Computed values

Within LDA, Sr2IrH5 (I4mm) is found to have a computed band gap of 0.6 eV. rhombohedral ordered Cd0.2Zn0.8O (R3m, #160) (+1% isotropic strain within the (0001) plane) was studied in r2SCAN+rVV10, where its computed band gap equals 0.6 eV. Within DD-r2SCANH, triclinic InBr2Cl (P1, #1) is found to have a computed band gap of 5.2 eV. spinel cadmium aluminate (Fd-3m, #227) was studied in GW (G0W0 from HSE06), where its computed band gap equals 5.3 eV. Within HSE06, TiCuZnAl (Pmmm) (on the lattice of TiAuZnAl) is found to have a computed band gap of 0.0 eV. Within HSE06, monoclinic ordered Sn0.125Si0.875 (Pm, #6) is found to have a computed band gap of 0.4 eV. orthorhombic BaSrRu4P4 (Cmmm, #65) was studied in AM05, where its computed band gap equals 0.0 eV. Within HSE06, orthorhombic Hf4CN (Cmmm, #65) is found to have a computed band gap of 0.0 eV.